We ran PBEsol on r2SCAN geometries on solute W atoms in hexagonal ZrB₂ (P6/mmm) (element-rich limits at μi = μi(pure element) or where a vacancy formation energy reaches zero, other compounds neglected) (remark: the same calculation in r2SCAN missed its lab check; may not be converged with the cell's size; this route is in doubt) and found that its equilibrium Ea for Zr-vacancy-assisted diffusion from the ground-state site, Zr-rich is 12.08 eV and its Q (V_Zr mechanism, equilibrium, B-rich, from the most stable site) is 8.84 eV.
When solute Co atoms in cubic ZrN (Fm3̄m) (element-rich limits at μi = μi(pure element) or where a vacancy formation energy reaches zero, other compounds neglected) is calculated with DFT (r2SCAN) (remark: this method missed its lab check), the equilibrium Ea for Zr-vacancy-assisted diffusion from the ground-state site, Zr-rich is 6.48 eV, the Q (V_N mechanism, equilibrium, Zr-rich, from the most stable site) is 2.96 eV, the Q (V_Zr mechanism, equilibrium, N-rich, from the most stable site) is 3.03 eV and the equilibrium Ea for N-vacancy-assisted diffusion from the ground-state site, N-rich is 8.38 eV.